According to transition-state theory on rev-vdW-DF2//r2SCAN+rVV10 (no better than guessing on published processes), the initial uptake of tricarbonyl(2,3-dimethylbutadiene)ruthenium after the inhibitor acetylacetone (enol) (100 Pa; a layer with a one-molecule gap in each cell wherever it stays) on clean Ru(0001) vs. a-Si3N4, σ(NH2) = 4.3 nm⁻², σ(NH) = 4.3 nm⁻² (partial pressure of the precursor: 10 Pa) (remark: this method missed its lab check on sticking probabilities; first steps on ideal surfaces, not a film's selectivity; one patch of a glass that a learned potential made; the slab has a lower form; this approach missed its lab check on selectivity; uptake on Ru(0001) may be too high) has a log10 of the Ru(0001)/Si3N4 uptake rate ratio at 150 °C of 17.5, a log10 of the Ru(0001)/Si3N4 uptake rate ratio at 250 °C of 15.0 and a log10 of the Ru(0001)/Si3N4 uptake rate ratio at 350 °C of 13.3.